Calculated properties

HSE run on monoclinic ordered Sc0.5Ga0.5N (P2/m), (100) biaxial strain, ε = -1.2% finished: frequency of the lowest Γ-point optical mode (negative values denote imaginary frequencies) = 108.5 cm-1
PET-MAD-S 1.6+D3(BJ) (machine-learned potential) run on orthorhombic PbCd4Te5 (Imm2) finished: mean atomic volume = 36.7 Å^3/atom
r²SCAN run on CaHfN2 (I-42d) finished: reciprocal of the direction-averaged inverse hole effective mass = 1.345 mₑ
r²SCAN run on monoclinic Cd6Se2Te3S (C2) finished: mean atomic volume = 25.5 Å^3/atom
r²SCAN run on monoclinic CdIn2GeSbAs3 (Cm), -1.5% uniaxial deformation along [010] finished: E_strain = 1.414 meV per atom, applied uniaxial stress (σ > 0 for tension) = -1.023 GPa
PET-OMat-S (machine-learned potential) run on trigonal La2Rh (P-3m1) finished: arithmetic mean of the Voigt and Reuss shear moduli = 9.61 GPa, Hill-averaged Young's modulus = 25.03 GPa, single-crystal elastic constant C11 = 50.56 GPa, single-crystal elastic constant C12 = 16.36 GPa, single-crystal elastic constant C13 = 10.88 GPa, single-crystal elastic constant C33 = 25.10 GPa
SevenNet-l3i5 (machine-learned potential) run on monoclinic Cu4Fe2SiGeS8 (Pm) finished: mean atomic volume = 18.4 Å^3/atom
SevenNet-l3i5 (machine-learned potential) run on tetragonal Cs2AuBr (P4/mmm) finished: frequency of the lowest Γ-point optical mode (negative values denote imaginary frequencies) = 27.60 cm-1
HSE run on K4GaBr5 (I4), +3% biaxial strain in the (001) plane finished: calculated minimum vertical band gap = 4.470 eV
PET-OMAD-S (machine-learned potential) run on cubic SrYAl4 (F-43m) finished: frequency of the lowest Γ-point optical mode (negative values denote imaginary frequencies) = 131.7 cm-1
SCAN run on rhombohedral BaPbTe2 (R3m) finished: E_form = -1.13 eV/atom
r²SCAN run on rhombohedral CaSrICl3 (R3m) (remark: doubtful: two programs disagree under PBEsol) finished: unit-cell edge length c = 30.54 Å
r2SCAN+rVV10 run on trigonal SnGe2SeTe2 (P3m1) finished: a-axis length = 4.182 Å, unit-cell edge length c = 10.86 Å, mass density = 6.038 g/cm3, mean NN distance = 2.819 Å
HSE run on tetragonal MoNi2Al (P4/mmm), +3% shear, axes [110] and [001] finished: frequency of the lowest Γ-point optical mode (negative values denote imaginary frequencies) = 153.3 cm-1
BEEF-vdW run on Ni4Au (C2/m) finished: calculated energy gap = 0.00 eV
r²SCAN run on orthorhombic BaGa2Te4 (Cccm) (remark: doubtful) finished: reciprocal of the direction-averaged inverse hole effective mass = 0.612 mₑ
PET-MAD-S 1.6 (machine-learned potential) run on In2Al2N3As (Pm), -3% biaxial strain in the (001) plane finished: E_strain = 19.46 meV per atom, ⟨σ_∥⟩ (tension positive) = -7.007 GPa
HSE run on rhombohedral GaAlB3N5 (R3m), under 5 GPa pressure finished: calculated minimum vertical band gap = 4.840 eV
LDA run on cubic AuCu (Pm-3m) (remark: without LO-TO splitting) finished: highest phonon wavenumber at q = 0 (without LO–TO splitting) = 194 cm-1
LDA run on Ba2SrAl2As4 (C2/m) finished: mean atomic volume = 26.5 Å^3/atom
GGA-PBEsol run on orthorhombic NbW (Amm2) finished: mean atomic volume = 16.4 Å^3/atom
r²SCAN run on orthorhombic CO2 (Pna21) finished: mass density = 3.243 g/cm3, mean NN distance = 1.380 Å, a-axis length = 4.069 Å, unit cell dimension b = 5.515 Å, unit-cell edge length c = 4.017 Å, ⟨d⟩ from the C site to its 4 NNs = 1.391 Å [experiment: CO2 (solid, Pa-3): density = 1.56 g/cm³ (solid)]
PET-OMAD-S (machine-learned potential) run on monoclinic Zn2HgAsI3 (Pm) finished: mean atomic volume = 33.4 Å^3/atom
HSE run on orthorhombic YAgSSe (Cmm2), uniaxially strained by +2.25% along [010], zero transverse strain finished: calculated energy gap = 1.85 eV